Formula & Space group & System & Theory & a$_{iso}$(¹⁷O) [MHz] & A$_{dip}$(¹⁷O) (A∥ = A$_{iso}$ + 2A_dip) [MHz] & Nuclear quadrupole coupling constant of ¹⁷O [MHz] & Spin density integrated over the atom's Voronoi cell [electrons] \\
\hline
α-quartz O$_{2}$Si & P3$_{2}$21 & H-Sn pair (H$_{i}$–Sn$_{Si}$), charge 0, spin 1/2, about C1 symmetry, nucleus: O with 1 Si at 1.59 Å and 1 Sn at 1.94 Å, 1.94 Å from the atom with the most spin & DD-PBE0 on HSE06 geometries & -98.9 & -18.0 & -5.29 & 0.107 \\